Computed values

- WMoSe4 (space group P-6m2, #187): MACE-MPA-0+D3(BJ) (machine-learned potential) heat of formation -0.65 eV per atom
- Bi2SeTe2, sheet: vdW-DF-cx (remark: doubtful: it includes the strain energy of another functional's geometry) heat of formation -0.25 eV per atom